First-principles data

1. Zn at the Σ13 (510) symmetric tilt boundary with a [001] tilt axis in bcc molybdenum, 1.32 solute atoms per nm²: PBEsol (remark: the same calculation in r2SCAN missed its lab check) most negative segregation energy among the sites, from the most stable site in bulk Mo (negative = attractive) -0.57 eV
2. Ti diffusion along the coincidence interface of Mo(110) with Ti-terminated TiN(111), matched at 14:13 surface cells, rotated by 0.8°, TiN strained by 0.2% and -2.7%: r2SCAN (remark: this method missed its lab check; an idealized interface) solute segregation energy from the preferred site in bulk molybdenum (negative for binding) 0.16 eV